According to HSE, Ba4SiBr4 in C2/m has a heat of formation of -1.79 eV/atom.